{"formula": "CuLa2Pd4Zn3", "sg": "P-4m2", "xc": "r2SCAN", "hyperbolic bandwidth [eV]": 0.00, "average interband dielectric loss factor ε″ over the 800–2500 nm band": 43}
{"formula": "Be3CoNi2", "sg": "Cmmm", "xc": "r2SCAN", "hyperbolic bandwidth [eV]": 0.00, "average interband dielectric loss factor ε″ over the 800–2500 nm band": 29}
{"formula": "V4CH3", "sg": "R-3m", "xc": "r2SCAN", "hyperbolic bandwidth [eV]": 0.00, "average interband dielectric loss factor ε″ over the 800–2500 nm band": 55}
{"formula": "YMg6Zn2", "sg": "P4/mmm", "xc": "r2SCAN", "hyperbolic bandwidth [eV]": 0.00, "average interband dielectric loss factor ε″ over the 800–2500 nm band": 40}
{"formula": "FeNi3", "sg": "P-6m2", "xc": "r2SCAN", "hyperbolic bandwidth [eV]": 0.00, "average interband dielectric loss factor ε″ over the 800–2500 nm band": 37}
{"formula": "BNi4Tb", "sg": "P6/mmm", "xc": "r2SCAN", "hyperbolic bandwidth [eV]": 0.00, "average interband dielectric loss factor ε″ over the 800–2500 nm band": 46}
{"formula": "As2HfNi7", "sg": "I4/mmm", "xc": "r2SCAN", "hyperbolic bandwidth [eV]": 0.00, "average interband dielectric loss factor ε″ over the 800–2500 nm band": 34}
{"formula": "AuIn2La", "sg": "Cmcm", "xc": "r2SCAN", "hyperbolic bandwidth [eV]": 0.00, "average interband dielectric loss factor ε″ over the 800–2500 nm band": 34}
{"formula": "Mg2PtZn", "sg": "Pmmn", "xc": "r2SCAN", "hyperbolic bandwidth [eV]": 0.00, "average interband dielectric loss factor ε″ over the 800–2500 nm band": 32}
{"formula": "H4Th2Tl", "sg": "I4/mcm", "xc": "r2SCAN", "hyperbolic bandwidth [eV]": 0.00, "average interband dielectric loss factor ε″ over the 800–2500 nm band": 21}
{"formula": "In11Sn", "sg": "P6/mmm", "xc": "r2SCAN", "hyperbolic bandwidth [eV]": 0.00, "average interband dielectric loss factor ε″ over the 800–2500 nm band": 75}
{"formula": "Sc2RuBi", "sg": "P4/mmm", "xc": "r2SCAN", "hyperbolic bandwidth [eV]": 0.00, "average interband dielectric loss factor ε″ over the 800–2500 nm band": 34}
{"formula": "PtSiSm", "sg": "I41md", "xc": "r2SCAN", "hyperbolic bandwidth [eV]": 0.00, "average interband dielectric loss factor ε″ over the 800–2500 nm band": 35}
{"formula": "Pd2IrTe4", "sg": "C2/m", "xc": "r2SCAN", "hyperbolic bandwidth [eV]": 0.00, "average interband dielectric loss factor ε″ over the 800–2500 nm band": 45}
{"formula": "ordered Sr0.5Ca0.5PdGa2", "sg": "Amm2", "xc": "r2SCAN", "hyperbolic bandwidth [eV]": 0.00, "average interband dielectric loss factor ε″ over the 800–2500 nm band": 34}
{"formula": "HfMg", "sg": "P4/nmm", "xc": "r2SCAN", "hyperbolic bandwidth [eV]": 0.00, "average interband dielectric loss factor ε″ over the 800–2500 nm band": 35}
{"formula": "Ag4Sc3Y", "sg": "P4/mmm", "xc": "r2SCAN", "hyperbolic bandwidth [eV]": 0.00, "average interband dielectric loss factor ε″ over the 800–2500 nm band": 23}
{"formula": "V6Mo5Ir", "sg": "Immm", "xc": "r2SCAN", "hyperbolic bandwidth [eV]": 0.00, "average interband dielectric loss factor ε″ over the 800–2500 nm band": 50}
{"formula": "BaNi2Al2", "sg": "P4/nmm", "xc": "r2SCAN", "hyperbolic bandwidth [eV]": 0.00, "average interband dielectric loss factor ε″ over the 800–2500 nm band": 33}
{"formula": "Ca5Pt6Y", "sg": "Cmmm", "xc": "r2SCAN", "hyperbolic bandwidth [eV]": 0.00, "average interband dielectric loss factor ε″ over the 800–2500 nm band": 42}
{"formula": "La2SrZn6", "sg": "P6/mmm", "xc": "r2SCAN", "hyperbolic bandwidth [eV]": 0.00, "average interband dielectric loss factor ε″ over the 800–2500 nm band": 39}
{"formula": "InMgSn2", "sg": "P4/mmm", "xc": "r2SCAN", "hyperbolic bandwidth [eV]": 0.00, "average interband dielectric loss factor ε″ over the 800–2500 nm band": 54}
{"formula": "AsPd3Sn2", "sg": "Cmc21", "xc": "r2SCAN", "hyperbolic bandwidth [eV]": 0.00, "average interband dielectric loss factor ε″ over the 800–2500 nm band": 47}
{"formula": "Al2Sc", "sg": "P63/mmc", "xc": "r2SCAN", "hyperbolic bandwidth [eV]": 0.00, "average interband dielectric loss factor ε″ over the 800–2500 nm band": 39}
{"formula": "Al3Pd4Y2", "sg": "Cmce", "xc": "r2SCAN", "hyperbolic bandwidth [eV]": 0.00, "average interband dielectric loss factor ε″ over the 800–2500 nm band": 40}
{"formula": "Al14GaGe", "sg": "Amm2", "xc": "r2SCAN", "hyperbolic bandwidth [eV]": 0.00, "average interband dielectric loss factor ε″ over the 800–2500 nm band": 117}
{"formula": "MoRh2Zr3", "sg": "P-3m1", "xc": "r2SCAN", "hyperbolic bandwidth [eV]": 0.00, "average interband dielectric loss factor ε″ over the 800–2500 nm band": 49}
{"formula": "VNi6Cu2", "sg": "P-62m", "xc": "r2SCAN", "hyperbolic bandwidth [eV]": 0.10, "average interband dielectric loss factor ε″ over the 800–2500 nm band": 63}
{"formula": "Al4Ga2Sr", "sg": "Cmmm", "xc": "r2SCAN", "hyperbolic bandwidth [eV]": 0.00, "average interband dielectric loss factor ε″ over the 800–2500 nm band": 38}
{"formula": "AlNb14Sn", "sg": "P4/mmm", "xc": "r2SCAN", "hyperbolic bandwidth [eV]": 0.00, "average interband dielectric loss factor ε″ over the 800–2500 nm band": 52}
{"formula": "Al4Ga2La", "sg": "Cmmm", "xc": "r2SCAN", "hyperbolic bandwidth [eV]": 0.00, "average interband dielectric loss factor ε″ over the 800–2500 nm band": 64}
{"formula": "Ca3N3Rh", "sg": "Cmcm", "xc": "r2SCAN", "hyperbolic bandwidth [eV]": 0.14, "average interband dielectric loss factor ε″ over the 800–2500 nm band": 2.8}